Relaxed structures from a DFT study of Zn on Al's site at the P core of the 30° Shockley partial in AlP (F-43m)

They can include metastable forms and reference structures, such as a clean host or a free molecule. Learned potentials proposed many of the starting structures, and made any amorphous part.

The defect in the dipole's cell (Al287P288Zn, charge -3), relaxed in r2SCAN:
576
Lattice="20.7067 -18.9869 0.9243 19.6401 18.9869 -0.847 0 0 15.4947" pbc="T T T"
P 12.063 9.072 -0.369
Al 14.314 9.855 -0.252
Al 27.749 9.883 -0.3
P 16.599 5.914 -0.208
P 23.326 5.917 -0.173
Al 18.836 6.699 -0.173
Al 25.554 6.707 -0.225
P 18.817 9.072 -0.183
P 25.525 9.072 -0.225
Al 21.056 9.863 -0.175
P 14.341 12.234 -0.224
Al 23.298 13.03 -0.164
Al 23.392 3.548 -0.12
P 21.061 12.233 -0.137
Al 16.591 13.023 -0.148
P 16.647 15.395 -0.059
P 23.322 15.397 -0.082
Al 14.659 0.371 0.017
Al 18.896 16.202 -0.034
P 12.522 -0.468 0.068
Al 25.945 -2.761 0.212
Al 12.565 -2.802 0.263
P 28.294 -6.706 0.366
Al 10.373 -6.068 0.447
P 30.559 -3.474 0.358
Al 30.54 -5.872 0.454
P 10.405 -3.756 0.453
P 8.108 -6.756 0.581
Al 5.912 -2.771 0.707
Al 32.83 -2.724 0.793
P 5.947 -0.403 0.923
P 39.756 -0.408 1.036
Al 3.789 0.415 0.964
Al 37.555 0.396 1.094
P 33 -0.368 1.18
P 4.081 2.781 1.177
Al 6.383 3.508 1.253
P 6.421 5.9 1.337
Al 33.311 3.614 1.422
P 33.352 5.974 1.465
Al 8.684 6.669 1.49
Al 10.939 9.888 1.545
P 9.259 -0.615 1.634
P 11.028 2.691 1.587
P 31.083 2.92 1.572
P 13.213 5.905 1.635
Al 28.885 6.762 1.6
P 28.873 9.114 1.619
Al 13.26 3.519 1.699
P 26.674 5.926 1.706
Al 15.456 6.693 1.716
P 15.447 9.071 1.697
Al 24.411 9.868 1.72
P 29.003 -0.42 1.846
P 17.806 2.761 1.81
P 24.513 2.758 1.823
Al 20.032 3.547 1.826
Al 26.732 3.555 1.759
P 19.971 5.918 1.771
Al 22.203 6.706 1.763
P 22.177 9.075 1.757
Al 17.691 9.859 1.752
P 17.707 12.233 1.79
P 24.408 12.232 1.756
Al 19.949 13.027 1.808
Al 11.387 0.339 1.925
Al 24.648 0.389 1.934
P 19.99 15.398 1.893
Al 22.231 16.208 1.873
P 15.775 -0.406 1.983
P 22.429 -0.406 1.967
Al 17.968 0.392 1.96
P 18.075 -16.215 2.133
Al 20.312 -15.415 2.098
P 20.332 -3.56 2.101
Al 15.862 -2.772 2.115
Al 22.562 -2.773 2.103
P 20.385 -13.041 2.169
Al 22.63 -12.254 2.18
Al 15.938 -12.236 2.228
P 22.653 -9.878 2.202
Al 18.174 -9.083 2.206
Al 24.902 -9.101 2.247
P 18.154 -6.715 2.188
P 24.892 -6.724 2.214
Al 20.386 -5.928 2.169
P 13.665 -3.599 2.204
P 27.094 -3.559 2.187
Al 29.334 -2.734 2.225
Al 31.06 0.645 2.171
P 15.943 -9.87 2.253
Al 13.691 -5.954 2.256
Al 27.137 -5.931 2.28
Al 9.261 -2.899 2.328
P 29.406 -9.917 2.376
Al 11.482 -9.134 2.367
P 11.483 -6.794 2.382
P 31.666 -6.702 2.421
Al 7 -5.955 2.534
Al 33.926 -5.943 2.627
P 7.011 -3.6 2.603
P 33.977 -3.568 2.715
Al 36.247 -2.785 2.812
Al 7.309 0.305 2.799
P 2.673 -0.404 2.87
Al 0.489 0.406 2.925
P 36.45 -0.417 3.015
Al 34.234 0.361 3.11
P 7.555 2.68 3.178
P 34.384 2.752 3.324
Al 32.239 6.758 3.422
Al 9.841 3.435 3.474
Al 30.031 3.686 3.544
P 9.819 5.848 3.451
P 29.993 6.034 3.534
P 12.066 9.075 3.504
Al 12.061 6.679 3.551
Al 25.555 6.718 3.647
P 25.529 9.083 3.647
Al 14.315 9.862 3.623
Al 27.755 9.894 3.569
P 14.424 2.753 3.677
P 27.855 2.761 3.687
Al 16.656 3.541 3.73
P 16.601 5.916 3.667
P 23.328 5.92 3.7
Al 18.839 6.701 3.702
P 18.821 9.074 3.691
Al 21.059 9.866 3.698
P 14.338 12.243 3.652
P 21.067 12.236 3.734
Al 16.589 13.027 3.729
Al 23.305 13.037 3.706
Al 27.965 0.374 3.818
P 21.164 2.757 3.775
Al 23.387 3.55 3.752
P 16.642 15.4 3.824
P 23.342 15.404 3.778
Al 18.894 16.204 3.846
P 12.411 -0.423 3.941
P 19.084 -0.401 3.913
P 25.745 -0.405 3.899
Al 14.606 0.382 3.88
Al 21.297 0.388 3.892
P 21.416 -16.207 4.027
Al 23.676 -15.416 4.04
Al 19.198 -2.769 4.029
Al 16.966 -15.425 4.084
P 23.747 -13.039 4.117
Al 19.272 -12.253 4.115
P 19.29 -9.879 4.139
Al 21.529 -9.091 4.136
P 21.515 -6.719 4.113
Al 17.028 -5.926 4.126
Al 23.755 -5.935 4.137
P 16.978 -3.56 4.064
P 23.703 -3.565 4.06
Al 12.52 -2.787 4.115
Al 25.94 -2.766 4.094
P 17.037 -13.048 4.151
Al 26.01 -12.278 4.185
P 26.035 -9.89 4.195
Al 14.825 -9.084 4.202
P 14.806 -6.723 4.196
P 28.297 -6.704 4.24
P 30.57 -3.465 4.228
P 12.598 -9.874 4.301
Al 28.287 -9.098 4.291
Al 10.352 -5.976 4.305
Al 30.543 -5.868 4.327
P 10.334 -3.635 4.288
P 8.111 -6.74 4.45
Al 5.938 -2.757 4.572
Al 32.862 -2.755 4.657
P 6.022 -0.389 4.697
Al 3.84 0.405 4.783
Al 31.121 0.646 4.764
P 39.736 -0.406 4.933
Al 37.525 0.393 4.99
P 4.098 2.774 5.036
P 33.183 -0.432 5.078
Al 6.402 3.493 5.108
P 6.429 5.891 5.195
Al 33.333 3.621 5.285
P 33.36 5.981 5.336
Al 8.689 6.664 5.36
Al 10.94 9.888 5.419
P 11.024 2.708 5.479
P 31.124 2.902 5.458
P 13.214 5.91 5.513
Al 28.882 6.783 5.485
P 28.87 9.137 5.499
P 9.121 -0.535 5.584
Al 13.255 3.525 5.587
Al 26.724 3.563 5.61
P 19.97 5.916 5.646
P 26.673 5.936 5.577
Al 15.458 6.696 5.591
Al 22.203 6.706 5.637
P 15.451 9.074 5.569
P 22.177 9.075 5.631
Al 17.695 9.861 5.625
Al 24.411 9.871 5.595
P 24.406 12.234 5.629
P 17.801 2.76 5.689
P 24.506 2.761 5.693
Al 20.031 3.544 5.703
P 17.715 12.235 5.661
Al 19.959 13.031 5.68
Al 22.258 16.213 5.74
P 22.412 -0.408 5.843
P 29.181 -0.356 5.752
Al 11.223 0.341 5.843
Al 17.931 0.39 5.829
Al 24.622 0.391 5.814
P 20.011 15.403 5.762
P 15.715 -0.397 5.853
P 18.068 -16.218 6.007
Al 20.308 -15.418 5.973
P 20.385 -13.043 6.044
Al 20.385 -5.929 6.044
P 20.329 -3.561 5.977
Al 15.833 -2.764 5.988
Al 22.558 -2.775 5.978
Al 22.631 -12.253 6.055
Al 15.944 -12.233 6.102
P 15.947 -9.869 6.129
P 22.656 -9.876 6.075
Al 18.176 -9.082 6.081
Al 24.905 -9.095 6.118
P 18.154 -6.716 6.063
P 24.902 -6.716 6.086
Al 13.67 -5.922 6.129
P 13.62 -3.56 6.074
P 27.12 -3.539 6.058
Al 29.364 -2.699 6.099
P 29.408 -9.921 6.247
Al 11.467 -9.077 6.243
Al 27.148 -5.917 6.152
Al 9.209 -2.757 6.212
P 11.448 -6.719 6.257
P 31.665 -6.702 6.295
Al 6.996 -5.947 6.405
Al 33.924 -5.942 6.51
P 7.003 -3.599 6.474
P 33.968 -3.567 6.612
Al 7.271 0.356 6.646
Al 36.237 -2.779 6.695
P 2.747 -0.398 6.726
Al 0.544 0.401 6.788
P 36.414 -0.408 6.925
Al 34.199 0.412 7.042
P 7.531 2.721 7.064
P 34.39 2.784 7.206
P 9.816 5.858 7.329
Al 32.234 6.761 7.287
Al 9.824 3.448 7.358
Al 30.007 3.642 7.393
P 29.999 6.002 7.396
Al 12.06 6.681 7.43
P 12.067 9.077 7.379
Al 27.752 9.912 7.447
P 16.598 5.916 7.543
Al 25.556 6.718 7.523
P 25.529 9.086 7.522
Al 14.318 9.859 7.498
P 14.346 12.238 7.524
Al 27.985 0.419 7.636
P 14.415 2.755 7.558
P 27.824 2.783 7.55
Al 16.649 3.54 7.609
Al 23.391 3.551 7.628
P 23.328 5.921 7.575
Al 18.837 6.701 7.577
P 18.821 9.075 7.565
Al 21.06 9.868 7.572
P 21.071 12.24 7.609
Al 16.597 13.025 7.6
Al 23.31 13.041 7.582
P 25.768 -0.397 7.745
P 21.166 2.757 7.651
P 16.658 15.398 7.69
P 23.35 15.41 7.659
Al 18.912 16.203 7.714
P 12.34 -0.401 7.835
P 19.07 -0.402 7.775
Al 14.552 0.383 7.774
Al 21.286 0.387 7.764
P 21.429 -16.21 7.893
Al 23.688 -15.422 7.902
P 16.964 -3.558 7.929
P 23.71 -3.561 7.931
Al 19.186 -2.769 7.898
Al 16.977 -15.419 7.964
P 17.043 -13.043 8.025
P 23.753 -13.044 7.986
Al 19.276 -12.251 7.99
Al 26.014 -12.277 8.045
P 19.295 -9.878 8.012
Al 21.533 -9.09 8.01
P 21.519 -6.718 7.986
Al 17.02 -5.924 7.995
Al 23.76 -5.933 8.009
Al 12.478 -2.759 8.008
Al 25.948 -2.76 7.96
P 26.036 -9.89 8.062
Al 14.819 -9.078 8.07
P 14.795 -6.716 8.058
P 28.295 -6.707 8.112
P 30.56 -3.475 8.106
P 12.588 -9.863 8.161
Al 28.287 -9.099 8.16
Al 10.321 -5.895 8.198
Al 30.541 -5.872 8.201
P 10.266 -3.538 8.197
P 8.102 -6.723 8.329
Al 5.953 -2.764 8.45
Al 32.83 -2.725 8.541
P 6.101 -0.396 8.584
Al 3.902 0.401 8.664
P 39.783 -0.409 8.792
Al 37.574 0.394 8.846
P 32.997 -0.369 8.929
P 4.098 2.776 8.91
Al 6.381 3.537 8.982
P 6.422 5.924 9.068
Al 33.311 3.615 9.165
P 33.353 5.976 9.202
Al 8.687 6.678 9.237
P 31.083 2.922 9.318
Al 28.886 6.776 9.346
Al 10.942 9.892 9.295
P 10.999 2.7 9.355
P 13.208 5.903 9.39
P 15.449 9.072 9.446
P 28.871 9.131 9.364
Al 13.236 3.513 9.469
Al 26.733 3.56 9.505
P 19.969 5.916 9.519
P 26.676 5.933 9.452
Al 15.452 6.692 9.468
Al 22.202 6.707 9.511
P 22.177 9.076 9.505
Al 17.693 9.861 9.5
Al 24.41 9.872 9.469
P 17.714 12.236 9.537
P 24.406 12.236 9.508
P 29.003 -0.42 9.592
P 17.798 2.759 9.563
P 24.514 2.76 9.569
Al 20.027 3.544 9.576
Al 19.958 13.033 9.555
P 20.013 15.405 9.64
Al 22.261 16.215 9.619
P 15.72 -0.399 9.713
P 22.428 -0.406 9.706
Al 17.928 0.389 9.693
Al 24.648 0.39 9.678
Al 20.323 -15.42 9.844
P 20.33 -3.56 9.842
Al 22.561 -2.774 9.847
Al 11.216 0.341 9.81
P 18.085 -16.217 9.879
P 20.391 -13.045 9.917
Al 22.636 -12.257 9.926
P 22.657 -9.881 9.949
P 18.154 -6.716 9.929
Al 20.385 -5.929 9.913
P 13.61 -3.565 9.939
P 27.096 -3.56 9.934
Al 15.821 -2.764 9.855
Al 31.058 0.647 9.917
Al 15.94 -12.235 9.972
P 15.945 -9.87 9.994
Al 18.175 -9.083 9.95
Al 24.905 -9.102 9.99
P 24.895 -6.726 9.959
Al 13.666 -5.921 9.997
Al 27.139 -5.932 10.026
Al 29.335 -2.734 9.972
P 29.408 -9.91 10.12
Al 11.463 -9.069 10.105
P 11.439 -6.71 10.118
P 31.668 -6.699 10.169
Al 9.221 -2.759 10.231
Al 6.996 -5.944 10.29
Al 33.929 -5.941 10.375
P 7.005 -3.597 10.366
P 33.981 -3.567 10.462
Al 36.252 -2.785 10.557
P 2.772 -0.395 10.603
Al 7.222 0.393 10.569
P 9.282 -0.519 10.691
Al 0.558 0.398 10.665
P 36.454 -0.417 10.76
Al 34.237 0.362 10.855
P 7.498 2.758 10.928
P 34.387 2.753 11.066
Al 9.811 3.441 11.245
P 9.808 5.859 11.199
Al 32.237 6.76 11.152
Al 30.031 3.686 11.289
P 29.993 6.035 11.276
Al 12.052 6.677 11.305
P 12.065 9.076 11.253
Al 27.754 9.895 11.32
P 14.414 2.742 11.432
P 27.854 2.761 11.432
P 16.598 5.913 11.417
P 23.328 5.919 11.446
Al 25.555 6.718 11.394
P 18.82 9.073 11.438
P 25.528 9.083 11.395
Al 14.314 9.862 11.372
Al 21.058 9.866 11.446
P 14.34 12.244 11.399
P 21.165 2.756 11.521
Al 16.641 3.537 11.482
Al 23.387 3.549 11.498
Al 18.835 6.699 11.45
P 21.068 12.238 11.484
Al 16.591 13.028 11.475
Al 23.306 13.039 11.459
P 23.345 15.408 11.541
P 19.081 -0.402 11.635
P 25.744 -0.406 11.643
Al 21.294 0.386 11.627
Al 27.964 0.373 11.563
P 16.647 15.401 11.569
Al 18.901 16.206 11.588
P 12.41 -0.408 11.749
Al 14.585 0.362 11.656
P 21.43 -16.211 11.772
Al 16.971 -15.426 11.829
Al 23.688 -15.424 11.78
P 16.971 -3.56 11.79
P 23.702 -3.567 11.805
Al 19.191 -2.769 11.765
Al 25.939 -2.767 11.839
P 17.04 -13.049 11.894
P 23.754 -13.045 11.862
Al 19.275 -12.254 11.86
Al 26.012 -12.269 11.927
P 19.292 -9.88 11.883
P 26.036 -9.883 11.94
Al 14.824 -9.082 11.937
Al 21.531 -9.093 11.882
P 14.802 -6.722 11.919
P 21.515 -6.72 11.858
Al 17.024 -5.924 11.862
Al 23.756 -5.938 11.883
Al 12.503 -2.743 11.889
P 12.596 -9.873 12.014
Al 28.289 -9.096 12.038
P 28.298 -6.702 11.987
P 30.571 -3.463 11.975
Al 10.346 -5.952 12.102
Al 30.544 -5.866 12.074
P 10.316 -3.613 12.143
P 8.109 -6.74 12.205
Al 5.947 -2.765 12.332
Al 32.863 -2.753 12.403
P 6.075 -0.394 12.507
Al 31.118 0.647 12.509
Al 3.881 0.401 12.575
P 39.755 -0.404 12.658
Al 37.539 0.394 12.727
P 33.181 -0.43 12.821
P 4.089 2.777 12.795
Al 6.371 3.538 12.861
Al 33.333 3.621 13.025
P 6.42 5.923 12.951
P 33.359 5.979 13.07
Al 8.688 6.673 13.11
P 10.971 2.67 13.21
P 31.124 2.902 13.203
Al 28.88 6.771 13.23
P 28.871 9.121 13.243
Al 10.94 9.891 13.167
Al 13.197 3.488 13.325
P 13.204 5.888 13.26
P 26.671 5.929 13.323
Al 15.445 6.686 13.338
P 15.445 9.067 13.317
Al 24.407 9.862 13.343
P 17.807 2.759 13.432
P 24.505 2.758 13.439
Al 20.033 3.545 13.449
Al 26.723 3.558 13.356
P 19.971 5.916 13.392
Al 22.203 6.703 13.384
P 22.174 9.072 13.378
Al 17.69 9.857 13.372
P 17.71 12.231 13.408
P 24.4 12.225 13.382
Al 19.952 13.028 13.428
P 29.179 -0.357 13.499
P 20 15.4 13.511
Al 22.242 16.212 13.493
P 15.779 -0.408 13.585
P 22.409 -0.41 13.583
Al 17.969 0.39 13.568
Al 24.619 0.388 13.559
Al 20.315 -15.419 13.717
P 20.327 -3.561 13.715
Al 15.852 -2.771 13.728
Al 22.556 -2.776 13.721
Zn 11.228 0.329 13.702
P 18.073 -16.217 13.753
P 20.387 -13.044 13.79
Al 22.634 -12.255 13.799
Al 15.944 -12.233 13.843
P 22.657 -9.878 13.822
Al 18.175 -9.082 13.823
P 18.152 -6.715 13.802
P 24.901 -6.717 13.835
Al 20.383 -5.929 13.787
P 13.652 -3.588 13.801
P 27.119 -3.539 13.805
Al 29.364 -2.699 13.846
P 15.945 -9.869 13.866
Al 24.906 -9.097 13.868
Al 13.688 -5.942 13.868
Al 27.148 -5.918 13.9
P 29.408 -9.914 13.997
Al 11.481 -9.132 13.975
P 11.484 -6.794 13.982
P 31.665 -6.7 14.043
Al 9.223 -2.861 14.145
Al 6.991 -5.969 14.16
P 6.988 -3.621 14.246
Al 33.924 -5.941 14.256
P 33.968 -3.566 14.357
Al 36.236 -2.777 14.438
P 2.723 -0.398 14.48
Al 0.525 0.403 14.531
Al 7.116 0.371 14.528
P 36.414 -0.406 14.659
P 9.212 -0.586 14.843
Al 34.198 0.415 14.783
P 7.496 2.733 14.806
P 34.387 2.788 14.952
Al 32.24 6.737 15.032
Al 9.817 3.435 15.073
Al 30.006 3.635 15.14
P 9.806 5.852 15.08
P 29.999 5.993 15.143
Al 12.052 6.674 15.169
P 14.422 2.741 15.288
P 27.822 2.779 15.297
Al 16.648 3.539 15.347
Al 27.982 0.415 15.383
P 21.169 2.756 15.397
P 19.089 -0.402 15.526
P 25.764 -0.399 15.492
Al 21.299 0.387 15.513
P 21.421 -16.209 15.646
Al 19.199 -2.77 15.645
Al 16.975 -15.416 15.708
Al 23.679 -15.418 15.659
P 23.749 -13.041 15.737
Al 19.274 -12.25 15.734
P 21.516 -6.717 15.732
Al 17.029 -5.929 15.742
P 16.982 -3.565 15.674
P 23.706 -3.561 15.677
P 17.039 -13.041 15.771
Al 26.011 -12.277 15.809
P 19.291 -9.876 15.758
P 26.034 -9.89 15.818
Al 14.824 -9.092 15.816
Al 21.53 -9.09 15.755
P 14.808 -6.731 15.802
Al 23.757 -5.933 15.756
P 12.6 -9.896 15.904
Al 28.286 -9.099 15.912
